CoGeNiSi (Pmn2_1), uniaxial strain ∥ [010]: +2.4% by SevenNet-0 (machine-learned potential) -> energy difference ΔE with respect to the unstrained lattice 0.980 meV atom⁻¹, uniaxial stress (+ tensile, − compressive) 0.945 GPa
C, isolated sheet, ε_biax = +0.8% in plane by PBEsol -> energy difference ΔE with respect to the unstrained lattice 3.843 meV atom⁻¹, mean in-plane 2D stress (positive = tensile) 3.244 N/m
ordered Sn0.5GeSi1.5N4 (Pm), ε_biax = -1.2% in the (001) plane by PBEsol -> energy difference ΔE with respect to the unstrained lattice 3.485 meV atom⁻¹, average in-plane normal stress (+ tensile, − compressive) -3.784 GPa
w-AlN, strained +2.25% in shear between [1-100] and [0001] by PBE -> energy difference ΔE with respect to the unstrained lattice 1.887 meV atom⁻¹, tangential stress 2.521 GPa
MoO9W2 (P-3m1), ε_biax = +0.75% in the (0001) plane by PET-MAD-S 1.6 (machine-learned potential) -> energy difference ΔE with respect to the unstrained lattice 1.240 meV atom⁻¹, average in-plane normal stress (+ tensile, − compressive) 1.992 GPa
GePbSn2 (P3m1), uniaxial strain ∥ [0001]: -1% by SCAN (remark: doubtful) -> energy difference ΔE with respect to the unstrained lattice 0.879 meV atom⁻¹
ordered Sn0.125Si0.375Ge0.5 (Amm2), ε_biax = +2.4% in the (010) plane by PBE -> energy difference ΔE with respect to the unstrained lattice 11.93 meV atom⁻¹, average in-plane normal stress (+ tensile, − compressive) 3.203 GPa
GeSe, sheet, -1.5% biaxial strain in its plane by PBEsol -> energy difference ΔE with respect to the unstrained lattice 4.757 meV atom⁻¹, mean in-plane 2D stress (positive = tensile) -1.200 N/m
KMgN2Sc (P-4m2), uniaxial strain ∥ [001]: +2.4% by PBEsol -> energy difference ΔE with respect to the unstrained lattice 2.216 meV atom⁻¹, uniaxial stress (+ tensile, − compressive) 1.539 GPa
Ag2Cd (Immm), ε_biax = +2.4% in the (001) plane, all other strains zero by PET-OMat-S (machine-learned potential) -> energy difference ΔE with respect to the unstrained lattice 10.31 meV atom⁻¹, average in-plane normal stress (+ tensile, − compressive) 3.402 GPa
AsI2Sr2Tl (P-6m2), ε_biax = +0.75% in the (0001) plane by PET-MAD-S 1.6 (machine-learned potential) -> energy difference ΔE with respect to the unstrained lattice 0.610 meV atom⁻¹, average in-plane normal stress (+ tensile, − compressive) 0.338 GPa
BiSbTe3, sheet, +3% biaxial strain in its plane by PBE+D3 -> energy difference ΔE with respect to the unstrained lattice 14.56 meV atom⁻¹, mean in-plane 2D stress (positive = tensile) 2.222 N/m